Calculated properties

[Boltzmann equation in PBEsol] IrTcSi3 (space group #60), temperature: 300: average lattice thermal conductivity at 300 K from the Boltzmann transport equation (PBEsol) = 3.36 W/mK, average fractional linewidth Γ/ω at T = 300 K from the phonon BTE with PBEsol force constants = 2.00 %, fraction of lattice thermal conductivity due to wave-like tunneling at 300 K from the Boltzmann transport equation with PBEsol = 13.00 %
[r²SCAN+rVV10] Al2HgSe2 (space group #166): net spin moment = 0.00 μB/atom